DFT results

Task: estimate the B3LYP-D4/C-PCM result for the intermediate in the aqueous cleavage of the Si-N bond of Si(OH)-NH at a corner of the cage Si4(NH)6, whose other corners bear H (a cluster model of silicon nitride) by acid hydrolysis with H3O⁺ (3 further explicit waters, etchant at 1 mol/L, associative path; at this point: adduct).
Answer: length of the Si–N bond to the leaving group 2.050 angstrom

Q: What does r2SCAN give for an In atom (bonded to 5 O and 1 H; to 6 O without the defect; 1.91 Å from the defect) at an O vacancy holding one H (charge +1; as H on metal; the missing O was bonded to 2 In and 1 Ga; nearest metals Ga at 1.6 Å, In at 2.2 Å, In at 2.6 Å, In at 3.2 Å and In at 3.6 Å) in a-In–Ga–Zn–O with cation ratio In:Ga:Zn = 3:1:1 (remark: such values missed their lab check, which had only other elements; a learned potential made the glass)?
A: The ¹¹⁵In C_Q is -88 MHz and the η (EFG) is 0.37.

Task: estimate the r2SCAN+rVV10//rev-vdW-DF2 result for the reaction Co(CH3C(CH2)CH3)Cl* → CoCl* + CH3C(CH2)CH3* on Al/Co-terminated CoAl(110) (remark: this method puts whole depositions too far uphill; the energy of spin polarization is rev-vdW-DF2's; the program warned about an electronic state; the slab's lower magnetic state isn't used).
Answer: ΔrE for separately adsorbed species -0.06 eV

Task: estimate the r2SCAN+rVV10 result for wurtzite AlN with 16.7% B on the cation sublattice ((0001) film, 0% biaxial strain, one Al₄₀B₈N₄₈ SQS, single-domain).
Answer: e33 (clamped-ion) -0.47 C/m², e33^int 1.66 C/m² and clamped-ion elastic stiffness constant c33 517 GPa

Task: estimate the PBEsol result for P21/c ZrO₂ with 6.25% of the cations replaced by Y, charge-balanced by O vacancies at 1.56% site concentration (epitaxial constraint: polar phase (001), biaxial strain -2%, orientation of lowest energy for this phase, 1 SQS, Zr₃₀Y₂O₆₃) (remark: not checked against measurements).
Answer: mean static k value at fixed strain 19.2, out-of-plane static dielectric constant (constant strain, long axis parallel to the film normal, twofold axis perpendicular to it) 16.6, ⟨ε∞⟩ 5.23, smallest eigenvalue of the static εr tensor at zero strain change 16.4, intermediate principal component of the static permittivity tensor (clamped) 20.0 and largest principal low-frequency dielectric constant, clamped (fixed strain) 21.1

Task: estimate the optB88-vdW//rev-vdW-DF2 result for the (110) facet of CoSi₂, Co/Si-terminated, with adsorbed NH (1.21 nm² of surface per periodic cell) (remark: not checked against measurements; the surface itself rearranges).
Answer: average formation energy per adsorbate with respect to NH₃ and H₂ gases, 8.2 adsorbates/nm² -0.64 eV, average formation energy per adsorbate with respect to NH₃ and H₂ gases, 9.1 adsorbates/nm² -0.56 eV and average formation energy per adsorbate with respect to NH₃ and H₂ gases, 9.9 adsorbates/nm² -0.50 eV

Task: estimate the PBE0-D3(BJ)//ωB97X-D3(BJ) result for the gas-phase dissociative ionization e⁻ + Mo(EtCp)H2 → Mo(EtCp)H + H⁺ + 2 e⁻ (remark: not checked against measurements; a ground state's spin is unsure).
Answer: thermochemical onset at 0 K 16.39 eV

Q: What does rev-vdW-DF2 give for cyclo[C(CH₂)CCCCHCH]* + * → cyclo[C(CH)CCCCHCH]* + H* over Ru(10-15)?
A: The d(C–H) at the transition state for the bond being cleaved is 1.57 angstrom, the ν‡ (magnitude of the imaginary frequency, fixed slab) is 803 1/cm, the net charge on the adsorbate at the saddle point (Bader partitioning) is -1.33 e and the zero-point vibrational energy correction to the forward reaction barrier is -0.17 eV.

Task: estimate the HSE06 on r2SCAN geometries result for an O atom (bonded to 1 In and 2 Ga; 3.99 Å from the defect) at interstitial H (charge -1; as H on metal; nearest metals Ga at 1.5 Å, Ga at 2.1 Å, In at 2.8 Å, Ga at 2.8 Å and In at 2.9 Å) in non-crystalline In-Ga oxide of metal composition In:Ga = 1:2 (remark: such values missed their lab check; a learned potential made the glass; usually not the lowest form at this charge).
Answer: ¹⁷O quadrupolar coupling constant C_Q -3.49 MHz

Task: estimate the r2SCAN result for a Ga atom (bonded to 5 O; to 4 O without the defect; 2.51 Å from the defect) at interstitial H (charge -1; as a hydroxyl; nearest metals Zn at 2.4 Å, Zn at 2.4 Å, Ga at 2.5 Å, In at 2.9 Å and Ga at 2.9 Å) in underdense amorphous InGaZnO₄ of density 5.53 g/cm³ (remark: not checked against measurements; a learned potential made the glass; metals trap two of the electrons, and in HSE06 such forms are almost never as stable as charge +1; includes a lasting rearrangement of the glass; without the cell's charged background, about 0.2 eV higher per unit of positive charge; with the core hole its sign may differ).
Answer: initial-state chemical shift of the Ga 1s binding energy from its mean in the defect-free film 0.09 eV and initial-state ΔBE(Ga 1s) vs. the same atom without the defect -0.19 eV

Task: estimate the rev-vdW-DF2 on r2SCAN+rVV10 geometries result for Nb/1H-MoS₂ free-standing monolayer with two adjacent top-face S monovacancies (one Nb atom) (remark: not checked against measurements; from below, a trap on the path costs more to leave).
Answer: penetration barrier from above, relative to the landing site 3.57 eV and out-of-plane diffusion barrier across the sheet from the bottom side, from the landing site 0.17 eV

Q: What does r2SCAN+rVV10 give for a free-standing α-Al₂O₃(10-10) slab (corundum, R-3c) with 9 cation layers (indices based on a 4.8 × 4.8 × 13.0 Å unit cell, bare surfaces) (remark: this method missed its lab check)?
A: The cation interlayer relaxation Δd_1,2 vs. bulk (counted from the surface inward, top and bottom averaged) is 0.4 %, the cation interlayer relaxation Δd_2,3 vs. bulk (counted from the surface inward, top and bottom averaged) is 6.9 %, the cation interlayer relaxation Δd_3,4 vs. bulk (counted from the surface inward, top and bottom averaged) is -2.8 % and the cation interlayer relaxation Δd_4,5 vs. bulk (counted from the surface inward, top and bottom averaged) is 1.4 %.

Task: estimate the r2SCAN result for a Ga atom (neighbours O at 1.81, 1.84 and 1.86 Å; nearest metal Ga at 2.73 Å; 1.86 Å from the defect) with the most spin in its sphere at an O vacancy holding one H (charge 0; as H on metal; the missing O was bonded to 2 Ga and 1 Zn; nearest metals Ga at 1.8 Å, Ga at 2.0 Å, Zn at 2.4 Å, Ga at 3.1 Å and Ga at 3.1 Å) in amorphous Ga-Zn oxide (Ga:Zn = 5:1) (remark: not checked against measurements; a learned potential made the glass; this method's Ga and In couplings were 30 to 70% too small in two measured radicals; the isotropic part lacks core polarization; this form is never the stable one in HSE06).
Answer: ⁶⁹Ga isotropic HFC constant 959 MHz, smallest-magnitude ⁶⁹Ga A-tensor principal value 894 MHz, ⁶⁹Ga hyperfine principal value (intermediate in magnitude) 899 MHz and principal ⁶⁹Ga HFCC (largest in magnitude) 1084 MHz

Q: What does HSE06 band edges on the r2SCAN+rVV10 line-up give for (001)-oriented polar orthorhombic Hf₀.₅Zr₀.₅O₂ (space group Pca2_1) between short-circuited (0001)-oriented hafnium electrodes (abrupt monodomain MFM stack, ordered alloy of 8 cation layers, hcp Hf strained to the ferroelectric's lattice, P with respect to cubic fluorite) (remark: this method missed its lab check; the electrode is strained by up to 5.1%)?
A: The electron SBH at the interface on the tail side of the polarization vector is 1.40 eV, the φBn at the interface where P points from the film into the electrode is 1.79 eV, the hole barrier Φh at the interface with negative bound polarization charge is 4.38 eV and the p-type SBH (polarization into the interface) is 3.99 eV.

Q: What does HSE06 on r2SCAN+rVV10 geometries give for wurtzite Al0.75Sc0.25N with Zn on 18.8% of the cation sites and compensating vacancies on 6.25% of the N sites (stress-free, one quasi-random Al27Sc12Zn9N45 cell, lowest unconstrained path found for polarization reversal in 48 formula units) (remark: not checked against measurements)?
A: The ΔEsw (switching barrier) is 46.0 meV per formula unit.

Q: What does r2SCAN+rVV10 give for Al- and Ta-codoped o-HfO₂ (Pca2₁), Al at 12.5% and Ta at 12.5% of the cation sublattice (unstressed, disorder represented by a single Hf₂₄Al₄Ta₄O₆₄ quasirandom cell)?
A: The mean Bader charge on Al atoms is 2.60 e, the mean Bader charge on Hf atoms is 2.73 e, the mean Bader charge on Ta atoms is 3.03 e and the mean Bader charge on O atoms is -1.38 e.